Within optPBE-vdW, Ca2MgPt7P3 [I-4m2, tetragonal] is found to have a density of states within about 0.4 eV of the Fermi level of 0.338 states/eV per atom.

Within DFT (PBEsol), Rh3Cu [I4/mmm] is found to have a density of states within about 0.4 eV of the Fermi level of 1.471 states/eV per atom.

Within HSE06 hybrid DFT, a neutral Ge-site vacancy (6-fold site) in PdNi2Ge4 [R-3m, rhombohedral] (28-atom cell) is found to have a density of states within about 0.4 eV of the Fermi level of 0.288 states/eV per atom.

Within DFT (PBEsol), Au [Fm-3m] is found to have a density of states within about 0.4 eV of the Fermi level of 0.285 states/eV per atom.

Within r2SCAN meta-GGA, W incorporated on the vanadium sublattice in L12 VRh3 (1 in 8) is found to have a density of states within about 0.4 eV of the Fermi level of 0.667 states/eV per atom.

YSi3 [I4/mmm, tetragonal] was studied in r2SCAN-L, where its density of states within about 0.4 eV of the Fermi level equals 0.371 states/eV per atom.

Within r2SCAN meta-GGA, Te incorporated on the Cl sublattice (site 1 of 3) in ordered RuCl2.5Br0.5 [Amm2, orthorhombic] (1 in 20) is found to have a density of states within about 0.4 eV of the Fermi level of 0.617 states/eV per atom.

Within r2SCAN meta-GGA, ScZrPSe [R3m, rhombohedral] is found to have a density of states within about 0.4 eV of the Fermi level of 0.321 states/eV per atom.

A neutral Pt-site vacancy (site 1 of 5) in Sc3HfPt12 [P4/mmm, tetragonal] (32-atom cell) was studied in DFT-LDA, where its density of states within about 0.4 eV of the Fermi level equals 0.557 states/eV per atom.

Within HSE06 hybrid DFT, a neutral Sn-site vacancy in SnMoTe4 [P-6m2, hexagonal] (24-atom cell) is found to have a density of states within about 0.4 eV of the Fermi level of 0.274 states/eV per atom.

Within r2SCAN meta-GGA, a neutral Ca-site vacancy (7-fold site) in Ca3RhZn3 [P-1, triclinic] (28-atom cell) is found to have a density of states within about 0.4 eV of the Fermi level of 0.508 states/eV per atom.

Nb incorporated on the Ti sublattice in K2TiFeO6 [P4mm, tetragonal] (1 in 4) was studied in r2SCAN meta-GGA (remark: doubtful), where its density of states within about 0.4 eV of the Fermi level equals 0.140 states/eV per atom, its spin polarisation near the Fermi level equals 24.60 % and its net spin moment of the cell equals 10.1 μB.